- triclinic CuC4N10H10Br2 (#2): r2SCAN+rVV10 closest N–H contact distance 1.02 angstrom, closest C–H contact distance 1.09 angstrom, NN N–N separation 1.30 angstrom, closest C–N contact distance 1.33 angstrom, closest Cu–N contact distance 1.96 angstrom, closest Cu–Br contact distance 2.48 angstrom
- monoclinic CmIBr2 (#12): r2SCAN+rVV10 minimum Cm–Br interatomic distance 2.86 angstrom, minimum Cm–I interatomic distance 3.08 angstrom
- rhombohedral Sc4MgAgZn2 (#166): DFT (r2SCAN) closest Sc–Ag contact distance 2.85 angstrom, closest Sc–Zn contact distance 2.87 angstrom, closest Sc–Mg contact distance 2.99 angstrom
- Ba2Sb2Te (I4/mmm): r2SCAN+rVV10 NN Sb–Sb separation 3.11 angstrom, closest Ba–Sb contact distance 3.56 angstrom, closest Ba–Te contact distance 3.65 angstrom
- cubic K3OAt (#221): r2SCAN+rVV10 closest K–O contact distance 2.65 angstrom, closest K–At contact distance 3.75 angstrom
- cubic TbCu2In (#225): DFT (r2SCAN) closest Cu–In contact distance 2.85 angstrom, closest Tb–Cu contact distance 2.85 angstrom
- orthorhombic Hf2Rh5Sb (#55): DFT (r2SCAN) closest Rh–Sb contact distance 2.64 angstrom, closest Hf–Rh contact distance 2.68 angstrom
- cubic Y12Co6Ge (#204): DFT (r2SCAN) NN Co–Co separation 2.15 angstrom, closest Y–Co contact distance 2.70 angstrom, closest Y–Ge contact distance 3.44 angstrom